Calculated properties

Rb4K4Ag4AsP3 (Cm) was studied in r²SCAN, where its cell volume per atom equals 30.1 Å³/atom. Within HSE06, a neutral O vacancy in LaIrSbO6 (P312) (27-atom cell) is found to have a DOS within ~0.4 eV of E_F of 0.005 states/eV per atom, a net spin magnetisation per cell of 3 μB and a largest atomic spin magnetic moment of 0.581 μB. Ca substituting for Mg in MgMo3S4 (P-1) (1 in 4) was studied in r²SCAN, where its unit-cell parameter a equals 6.616 Å, its b-axis length equals 6.657 Å, its cell length c equals 6.756 Å, its doped-site bond distance d_avg, averaged over the 5 nearest neighbours equals 2.700 Å and its relative change in mean atomic volume equals 2.294 %. Within r2SCAN+rVV10, a (100)-oriented surface of KNa2VO4 (I-42m) (slab thickness = 14.3 Å) is found to have a computed E_g (direct) of 3.841 eV. A (110)-oriented surface of CoAsO4 (Imma) (slab thickness = 6.0 Å) was studied in LDA, where its ionization potential equals 6.26 eV. Within rev-vdW-DF2, Sr2FeO3Br (P4/nmm) is found to have a DOS within ~0.4 eV of E_F of 0.402 states/eV per atom and a largest atomic spin magnetic moment of 3.419 μB. Within HSE06, a (001)-oriented surface of La4Y4Sc (I4/mmm) (slab thickness = 10.1 Å) (remark: doubtful: it includes the strain energy of another functional's geometry) is found to have a surface energy per unit area of 0.81 J m-2. Within rVV10, HfZrVTe6 (Cm) is found to have a density ρ of 6.708 g cm⁻³, an average nearest-neighbour interatomic distance of 2.850 Å, a unit-cell parameter a of 15.05 Å, a b-axis length of 3.922 Å, a cell length c of 9.575 Å and a β (conventional cell) of 107.9 degrees. Substitutional Mn on the Si site (Mn_Si) in wadsleyite (Mg2SiO4) (Imma) (on 1 of 8 sublattice sites) was studied in r²SCAN, where its net spin magnetisation per cell equals 3 μB and its largest atomic spin magnetic moment equals 2.435 μB. Within PBEsol, TiNbRu2 (P4/mmm) (remark: without LO-TO splitting) is found to have a top zone-centre optical mode of 336 cm-1. Substitutional Co on the Pd site (Co_Pd) in TiPdTe4 (P-3m1) (on 1 of 4 sublattice sites) was studied in HSE06, where its DOS within ~0.4 eV of E_F equals 0.321 states/eV per atom. Ba6RuOsN6O (R3) was studied in PBEsol, where its magnetic moment per atom equals 0.10 Bohr magnetons per atom. Within r²SCAN, a neutral Co-on-Ti antisite (Co_Ti) in Ti4Co7Si6 (Im-3m) (34-atom supercell) is found to have an average displacement of first-nearest-neighbor atoms away from the defect site of -0.032 Å and a maximum change in position of a host atom of 0.080 Å. Na3LiBe4Sb4 (I4mm) was studied in MGGAC, where its hole eff. mass (directional harmonic avg.) equals 0.311 mₑ. The (100) surface of Ag2In (Pnma) (11.9 Å film) was studied in HISS, where its workfunction equals 4.31 eV. Fe2Co7Al3 (Immm) was studied in PBEsol, where its formation energy from the elements equals -0.30 eV atom⁻¹. Within r2SCAN+rVV10, La5CuBi3 (P63/mcm) is found to have a DOS within ~0.4 eV of E_F of 1.014 states/eV per atom. Within r2SCAN+rVV10, Ti2Ni12AlGa (I4/mmm) is found to have a DOS within ~0.4 eV of E_F of 0.731 states/eV per atom and a mixing energy relative to TiNi6Ga and TiNi6Al in the P4/mmm structure of 0.842 meV atom⁻¹. Within PBEsol, a (110)-oriented surface of Zr3ZnIn2 (P4/mmm) (slab thickness = 6.5 Å) is found to have a surface energy per unit area of 1.53 J m-2. A neutral Mg monovacancy (V_Mg) in MgPd2As (Pnma) (32-atom supercell) was studied in r²SCAN, where its DOS within ~0.4 eV of E_F equals 0.355 states/eV per atom. Substitutional Ir on the Zn site (Ir_Zn) (site 5 of 8) in ZnS (P3m1) (on 1 of 24 sublattice sites) was studied in PBEsol (remark: doubtful: two programs disagree under PBEsol), where its largest atomic spin magnetic moment equals 1.332 μB. A neutral Al monovacancy (V_Al) (next to 10 Al) in LaPdAl11 (P-1) (26-atom supercell) was studied in OFR2, where its DOS within ~0.4 eV of E_F equals 0.427 states/eV per atom. The (001) surface of Ti4W (P21/m) (6.9 Å film) was studied in r2SCAN+SOC, where its DOS within ~0.2 eV of E_F equals 1.327 states/eV per atom. A neutral Pd vacancy in Pd4Cu5 (Immm) (27-atom cell) was studied in PBEsol, where its DOS within ~0.4 eV of E_F equals 0.615 states/eV per atom. Within SOGGA, the (110) surface of Ti2Nb2CN3 (P4/mmm) (8.6 Å film) (remark: doubtful: it includes the strain energy of another functional's geometry) is found to have a surface energy per unit area of 1.67 J m-2. Within HSE06, the (010) surface of MgSbSe2I (C2/m) (6.1 Å film) is found to have an average nearest-neighbour interatomic distance of 2.633 Å, a vertical distance between the film's topmost and bottommost nuclei of 4.108 Å and a shortest interatomic distance d_min of 2.407 Å. TiCoNiZn (F-43m) was studied in r2SCAN+rVV10, where its DOS within ~0.2 eV of E_F equals 0.837 states/eV per atom and its mean carrier speed at the Fermi energy equals 2.838 10⁵ m/s. InGaAl2P2Sb2 (Cm) was studied in PBEsol, where its cell volume per atom equals 25.6 Å³/atom. Within r2SCAN+SOC, substitutional Ta on the Ti site (Ta_Ti) in TiCoPtAl (I-4m2) (on 1 of 8 sublattice sites) (remark: doubtful: the average over energy may be far from the value at the Fermi level itself, and can even change the other way) is found to have a DOS within ~0.4 eV of E_F of 0.669 states/eV per atom. Within PBEsol, substitutional Zn on the Ga site (Zn_Ga) in Sc4Co3Ga (P4/mmm) (on 1 of 4 sublattice sites) is found to have a substitutional energy of 0.48 eV. The (100) surface of Ni6SnSe2 (I4mm) (3.6 Å film) was studied in PBEsol, where its DOS within ~0.2 eV of E_F equals 1.184 states/eV per atom. Within r²SCAN, a neutral Al interstitial in Ga2AlN3 (P31m) (36-atom cell, from the pure elements) is found to have an E_form of 8.71 eV.